Simulation summary

Hf5Fe4Zn (P4/mmm) by DFT-PBEsol => frequency of the lowest Γ-point optical mode (negative values denote imaginary frequencies) 42.43 1/cm
Pd2Au3Sn2 (C2/m) by PET-OMat-S (machine-learned potential) => frequency of the lowest Γ-point optical mode (negative values denote imaginary frequencies) 23.80 1/cm
FePt2Ni6 (C2/m) by EAM (force field) => frequency of the lowest Γ-point optical mode (negative values denote imaginary frequencies) 80.86 1/cm
In3Al2P5 (Cm) by DFT-PBEsol => frequency of the lowest Γ-point optical mode (negative values denote imaginary frequencies) 61.25 1/cm
Sc3IrGa2Al3 (P-62m) by PET-OMat-S (machine-learned potential) => frequency of the lowest Γ-point optical mode (negative values denote imaginary frequencies) 120.2 1/cm
Fr4RbBr5 (Immm) by DFT-PBEsol => frequency of the lowest Γ-point optical mode (negative values denote imaginary frequencies) 19.45 1/cm
Hf2Cu2Ga (P4/mbm) by DFT-PBEsol => frequency of the lowest Γ-point optical mode (negative values denote imaginary frequencies) 69.54 1/cm
Ti3Ir2Pd (P4/mmm) by DFT-PBEsol => frequency of the lowest Γ-point optical mode (negative values denote imaginary frequencies) 71.41 1/cm